Calculated properties

clean (100)-oriented TiN surface, reaction Ru(dmbd)(CO)3 → Ru(CO)3* + dmbd* (Ru(dmbd)(CO)3 = tricarbonyl(2,3-dimethylbutadiene)ruthenium) at a full inhibitor layer of butylphosphonic acid (bound by BuPO3H2 → PC4H10O3* + ½ H2; 5.6 per nm²), cell footprint 1.78 nm², gas pressure set to 10 Pa
functional: transition-state theory on optB88-vdW//r2SCAN+rVV10
remark: not checked against measurements; a structure isn't fully relaxed; a surface atom is drawn up, over an unknown barrier; from a constrained structure, not a true saddle; its electronic state is in doubt; the final products' energy is unknown; the inhibitors move aside, over an unknown barrier; with estimated vibrations
log10 of the net rate per site in s⁻¹, ignoring competing reactions (150 °C): -111.1
log10 of the net rate per site in s⁻¹, ignoring competing reactions (250 °C): -90.5
log10 of the net rate per site in s⁻¹, ignoring competing reactions (350 °C): -76.5